DFT results

Calculations on the point defect Ta_In in ordered In₀.₁₂₅Al₀.₈₇₅N [No. 8] (chemically ordered alloy, elemental reservoirs (Δμi = 0 for all species)) with rev-vdW-DF2 with HSE06 band edges (remark: not checked against measurements) yield a defect formation energy E^f for a mid-gap Fermi level of -1.95 eV and a most stable charge state with the Fermi level at midgap of 2 e.
Calculations on the etch step (*O)2Si(CH3)2 + HF(g) + NH3(g) → (*O)2SiF(CH3) + CH4(g) + NH3(g) (HF replacing CH3, with NH3 as the proton's relay) on a-SiO₂ with Si-CH₃ species at an areal density of 4.1 nm⁻² (reacting Si: initial d(Si-O) = 1.64, 1.65 Å, d(Si-C) = 1.84, 1.85 Å, 1.84 Å bond broken, 1.45 nm² supercell) with r²SCAN+rVV10 (remark: not checked against measurements; one patch of a glass that a learned potential made; one site of one small amorphous model) yield a pre-reaction coadsorption energy of the two molecules (negative values indicate binding) of -1.14 eV and a reaction energy from separated reactants to separated products at the most favorable site found of -2.34 eV.
With HSE, we obtain for the Zn_Ga–Hᵢ center in GaInO₄Zn [No. 10] (Ga and Zn ordered in rows, charge +1, spin 1/2, about C1 symmetry, nucleus: O with 2 Ga at 1.90 to 2.14 Å and 2 Zn at 1.98 to 2.02 Å, 2.62 Å from the atom with the most spin) an isotropic hyperfine interaction with the oxygen-17 nucleus of -12.3 MHz, an anisotropic ¹⁷O hyperfine coupling constant b (A∥ = a + 2b) of -13.3 MHz, a CQ(¹⁷O) of -2.52 MHz, an electric field gradient asymmetry parameter of 0.86, a net unpaired spin inside the atomic Voronoi polyhedron of 0.074 electrons and a s-orbital spin population in the atom's PAW sphere of 0.002 electrons.
Calculations on Mo(C₆H₆)(ads) on hex. MoSi₂(101̄1) (Si-term.) with r²SCAN+rVV10//rev-vdW-DF2 (remark: the same calculation in rev-vdW-DF2 missed its lab check) yield a formation energy (reference species: Mo(s), CH₄(g), H₂(g)) of 5.65 eV.
With LC-ωPBE-D3(BJ)/SMD//B3LYP-D4 with no outer waters, we obtain for the aqueous conversion of [TeO2(OH)2]²⁻ (seesaw, singlet) to [TeO3]²⁻ (trigonal pyramidal, singlet) (balanced by liquid water) (remark: not checked against measurements) a standard free energy change ΔG° at 25 °C of -15.5 kJ/mol.
With r²SCAN+rVV10, we obtain for a C atom (in C2H5; bonded to 3 H and C, and to Ru of the surface) of reacted ZnEt2 (split into C2H5Zn (on Ru) and C2H5 (on Ru)) on bare, unpassivated (110) RuAl (at a coverage of 1.00/nm²) (remark: other products may be lower) a shortest C-H bond distance of 1.09 angstrom, a d_max(C–H) of 1.19 angstrom, a C-C bond distance of 1.50 angstrom, a C–Ru(surf) bond length of 2.36 angstrom and a Δz above the uppermost heavy atom of the adsorbate-free surface of 2.5 angstrom.
With DD-PBE0 on HSE06 geometries, we obtain for the P_Si–Hᵢ center in beta-N₄Si₃ (charge -1, spin 1/2, about C1 symmetry, nucleus: N with 3 Si at 1.72 to 1.74 Å, 3.0 Å from the atom with the most spin) (remark: this charge is never the stable one) a ¹⁴N isotropic hyperfine coupling constant of 4.63 MHz, a ¹⁴N anisotropic hyperfine constant b (A∥ = a + 2b) of 1.91 MHz, a ¹⁴N NQCC of -2.45 MHz and a net unpaired spin inside the atomic Voronoi polyhedron of 0.044 electrons.
With ωB97M-V//ωB97X-D3(BJ), we obtain for the gas-phase dissociative ionization e⁻ + Si(CH2Ph)(OMe)3 → Si(CH2Ph)(OMe)2⁺ + OCH3 + 2 e⁻ (remark: not checked against measurements) a thermodynamic energy threshold E_thr at 0 K of 10.95 eV.
With r²SCAN-D4//ωB97X-D3(BJ), we obtain for the appearance of F⁺ from gaseous NbF₃ under electron impact (co-products: NbF₂ + 2 e⁻) (remark: not checked against measurements; a ground state's spin is unsure) a thermodynamic energy threshold E_thr at 0 K of 23.27 eV.
Calculations on bond scission in adsorbed NCCN to give 2 CN* on Mo(321) with r²SCAN+rVV10//rev-vdW-DF2 (remark: the same calculation in rev-vdW-DF2 missed its lab check) yield an ETS − EIS, with the adsorbed reactant as initial state of 0.02 eV.
Calculations on the reaction O-H* + Ir(acac)3 → O-Ir(acac)2* + Hacac (first ligand exchange) on hydroxylated alpha-Al₂O₃ (0001) surface with 15.3 bridging OH groups per square nanometre (A = 1.37 nm² per surface cell) with HSE06-D3(BJ)//r²SCAN+rVV10 (remark: not checked against measurements; a structure isn't fully relaxed) yield an E_ads before reaction (negative = bound) of -1.20 eV, a reaction energy from separated reactants to separated products of 1.69 eV, a reaction energy at the most stable site found, from separated reactants to separated products of 0.48 eV and an E(adsorbed products) − E(separated reactants), before desorption of 0.19 eV.
With r²SCAN+rVV10, we obtain for Zn/Si co-doped rocksalt Al₀.₇₅Sc₀.₂₅N with 2.08% Zn and 2.08% Si on the cation sites (fully relaxed, single Al₃₄Sc₁₂SiZnN₄₈ SQS) (remark: this method missed its lab check) a relative energy with respect to the wurtzite phase of 178.8 meV per formula unit.
Calculations on an O atom (bonded to 1 Ga and 3 Zn; 2.92 Å from the defect) at interstitial H (charge +1; as a hydroxyl; nearest metals Zn at 2.5 Å, Zn at 2.7 Å, In at 2.7 Å, Zn at 2.7 Å and Ga at 2.8 Å) in amorphous multicomponent oxide with In, Ga and Zn cations in a mole ratio of 1:3:6 with LAK on r²SCAN geometries (remark: such values missed their lab check; a learned potential made the glass; includes a lasting rearrangement of the glass) yield a ¹⁷O quadrupole coupling constant (C_Q) of -2.39 MHz.
Calculations on the point defect Si_C in 4H-CSi [No. 186] (4H polytype, charge 0, on the C site with 4 Si at 1.89 Å, atom: C with 4 Si at 1.89 to 1.90 Å, 5.0 Å from the defect) with r²SCAN ΔSCF (remark: such values missed their lab check) yield a ΔEB(C 1s) relative to the same site in the perfect lattice of 0.07 eV, a ΔEB(C 1s) relative to the perfect-crystal C site average of 0.09 eV, an initial-state C 1s binding-energy shift with respect to the corresponding site in the pristine crystal of 0.10 eV and a screening contribution to the C 1s binding-energy shift with respect to the corresponding site in the pristine crystal of -0.03 eV.
Calculations on an O atom (bonded to H and C; donating an H bond to O) of intact adsorbed acetic acid on Ir(111) surface with a 1/4 ML (2×2) oxygen overlayer in fcc hollow sites (at a coverage of 0.98/nm²) with PBEsol ΔSCF on r²SCAN+rVV10 geometries (remark: not checked against measurements; at best metastable, as a reacted form is lower) yield a ΔBE(O 1s) vs. O bonded to H and C in AcOH(g), bare-surface work function added of -1.27 eV.
With r²SCAN+rVV10, we obtain for single Ni atom on freestanding graphene containing a C monovacancy at 2% biaxial tension (activated state for permeation through the membrane) an out-of-plane distance from the center plane of the sheet of 0.00 angstrom, a QTAIM charge of Ni of 0.55 e, a m_Hirshfeld(Ni) of 0.00 μ_B, a total magnetization of 0 μ_B, a distance of closest approach between Ni and C atoms of 1.72 angstrom and an energy penalty for distorting the sheet of 0.85 eV.
Calculations on oxygen vacancy in amorphous indium–gallium oxide (In:Ga atomic ratio 1:1) (180-atom cell, configuration 3) with HISS + transition-state theory with r²SCAN prefactors (remark: a learned potential made the glass; not checked against measurements; the highest saddle's energy is only estimated; corrected for the glass's own relaxation) yield a log10 of the effective defect diffusivity in cm²/s at 100 °C, Fermi level at the conduction band minimum, including trapping at charge 0 of -24.5, a log10 of the effective defect diffusivity in cm²/s at 200 °C, Fermi level at the conduction band minimum, including trapping at charge 0 of -19.5 and a log10 of the effective defect diffusivity in cm²/s at 300 °C, Fermi level at the conduction band minimum, including trapping at charge 0 of -16.3.
Calculations on the gas-phase reaction Bi(OiPr)3 + H2O → Bi(OH)(OiPr)2 + iPrOH with ωB97M(2)//PBE0-D3(BJ) (remark: not checked against measurements; the barrier from the reactants' complex may be much higher) yield an enthalpy of activation at 298 K (one step, relative to separated reactants) of 20.3 kJ/mol.
Calculations on an O atom (bonded to C and Si; O-C 1.41 Å, O-Si 1.68 Å) of intact adsorbed Si(OEt)4 on amorphous HfO₂ with 6.7 OH groups/nm² (at a coverage of 0.84/nm²) with PBEsol ΔSCF on r²SCAN+rVV10 geometries (remark: not checked against measurements; one small patch, and a learned potential made the glass; a bond of the surface opens) yield an O 1s core-level shift relative to O bonded to C and Si in gas-phase TEOS of -1.14 eV.
With r²SCAN+rVV10, we obtain for individual Ag atom on substrate-free graphene with an isolated C monovacancy (where the atom settles on the sheet) (remark: this method missed its lab check) an out-of-plane distance from the center plane of the sheet of 1.77 angstrom.
Calculations on RhV [No. 123] (r2SCAN-relaxed structure) with PBEsol + Boltzmann transport with a constant mean free path (remark: the same calculation in r2SCAN missed its lab check; the lattice has imaginary phonons at 295 K in one or more functionals) yield an ordinary Hall coefficient R0 at 295 K in a weak field parallel to a (negative for electron-like carriers) of 0.889 ×10⁻¹⁰ m³/C, a RH (ordinary, B → 0, B ∥ c, T = 295 K, negative if electron-like) of 0.400 ×10⁻¹⁰ m³/C and an orientation-averaged normal Hall coefficient at 295 K (low field, negative for n-type conduction) of 0.726 ×10⁻¹⁰ m³/C.
With LAK with a full core hole on r²SCAN geometries, we obtain for an O atom (neighbours Ga at 1.84 Å (which has 3 O), Zn at 1.96 Å (4 O), In at 2.07 Å (6 O); 3.0 Å from the defect) at an O vacancy (charge 0; the missing O was bonded to 1 Ga and 2 Zn; nearest metals Zn at 1.5 Å, Ga at 1.6 Å, Zn at 1.8 Å, Zn at 3.4 Å and In at 3.6 Å) in amorphous multicomponent oxide with In, Ga and Zn cations in a mole ratio of 1:1:4 (convolved with a 1 eV broadening function, energies calibrated on the observed peak of ZnO) (remark: such values missed their lab check; a learned potential made the glass) an oxygen K-edge XAS onset (0.25 Mb cross-section threshold) of 531.25 eV, a centroid energy of the O K-edge absorption spectrum between 528 and 548 eV of 538.74 eV, an O K-edge NEXAFS peak position (1st of 3) of 534.1 eV, a photon energy of O K-edge absorption peak 2 of 3 of 537.1 eV and an O K-edge absorption peak energy (3rd of 3 peaks) of 543.1 eV.
Calculations on the reaction Ru(chd)(CO)2* → Ru(chd)(CO)* + CO* on Ru(10-11) (chd: 1,3-cyclohexadiene) with optB88-vdW//rev-vdW-DF2 (remark: this method puts whole depositions too far uphill) yield a reaction energy relative to isolated adsorbed species, without coadsorbate interactions of -0.47 eV.
Calculations on cyclo[C(CH₂CH₃)CH₂CH₂CH₂CH]_ads → cyclo[C(CH₂CH₃)CH₂CH₂CHCH]_ads + H_ads at the Al/Ni-terminated NiAl(110) surface with rev-vdW-DF2 yield a C-H separation at the saddle point for the dissociating bond of 1.70 angstrom, an imaginary frequency of the transition state (magnitude, rigid slab) of 919 cm^-1, a q_ads(TS), net Bader charge of -0.22 e and a ZPVE correction to the forward barrier height of -0.17 eV.
Calculations on Si–O bond cleavage in SiF₃-OB(OH)₃⁻ (borosilicate glass cluster model) by HF in aqueous solution (associative pathway, 3 additional explicit waters, etchant concentration 1 mol/L) with ωB97M-V/SMD//B3LYP-D4 (remark: this method missed its lab check) yield an electronic energy of the reactant complex relative to the isolated reactants of -46.4 kJ/mol, an electronic energy ΔE of the first TS (formation of the silicon-fluorine bond) with the isolated reactants as zero of -45.3 kJ/mol, an electronic energy of adduct IM1 with respect to the separated reactants of -86.7 kJ/mol, an electronic energy ΔE of the second TS (transfer of H) measured from the separated reactants of -58.9 kJ/mol, an electronic energy of the adduct intermediate IM2 with respect to the separated reactants of -72.0 kJ/mol and an electronic energy of transition state 3, where the silicon–oxygen bond forms, relative to infinitely separated reactants of -62.0 kJ/mol.
Calculations on a Zn atom (bonded to 5 O at 1.94 to 2.26 Å) in amorphous In-Zn oxide (In:Zn = 2:1) (defect-free, quenched sample 1) with r²SCAN with semicore states (remark: such values missed their lab check; a learned potential made the glass) yield a ⁶⁷Zn quadrupolar coupling constant C_Q of 21.6 MHz.
With B2GP-PLYP-D3(BJ)//ωB97X-D3(BJ), we obtain for gaseous WOCl4(NCMe) (name: (acetonitrile)tetrachlorooxotungsten) (remark: not checked against measurements) a vertical ionization potential of 10.32 eV, an adiabatic ionization energy (AIE) of 9.48 eV, an electron affinity at the fixed neutral geometry of 2.62 eV, an adiabatic electron affinity (optimised anion fragmented but still loosely held together) of 3.18 eV and a VDE of the anion (dissociated into weakly bound fragments) of 4.06 eV.
With r²SCAN, we obtain for an ordered alloy with C on 1 of 32 Si sites in Si [No. 227] (neutral Si₃₁C supercell, space group I4̄3m, uniaxial tension along [111], all other stress components relaxed) a volume change at 12.8% tensile strain of 9.8 %.
Calculations on Pt on Zn's site in wurtzite ZnO [P63mc] (charge +1, spin 1/2, about Cs symmetry, nucleus: Pt with 5 O at 2.03 to 2.21 Å, part of the defect and with the most spin) with PBEsol on HSE06 geometries (remark: transition-metal guests' couplings missed their lab check; much of the isotropic part may be the PAW potential's error; the orbital term is left out, and may be large) yield an isotropic hyperfine interaction a_iso with platinum-195 of 1615 MHz.
Calculations on tetrakis(dimethylamido)hafnium adsorbed on a full inhibitor layer of acetylacetone (enol) (bound by Hacac → C5H7O2* + H*; 2.6 per nm²), less one molecule per cell, on pristine C54-TiSi₂(001) (A = 1.57 nm² per cell) with rev-vdW-DF2//r²SCAN+rVV10 (remark: not checked against measurements; the slab has a lower form) yield an adsorption energy for molecular (undissociated) adsorption, negative if favourable of -2.07 eV.
Calculations on P2 adsorbed on RhSi(011) (MnP type, b < a < c setting) with Si termination with rev-vdW-DF2 yield a net adsorbate charge (Bader partitioning of the electron density) of -0.65 e, a work function change upon adsorption at one adsorbate per 1.58 nm² of 0.07 eV and a maximum harmonic vibrational wavenumber of the adsorbate of 366 cm^-1.
With RPBE on rescaled rev-vdW-DF2 geometries, we obtain for substitutional Al at a site 4.5 Å below the Ti(0001) surface (remark: the same calculation in rev-vdW-DF2 missed its lab check on pure metals; magnetic, but relaxed without spin) a substitution energy of Al for Ti relative to bulk Al and bulk Ti of -0.96 eV.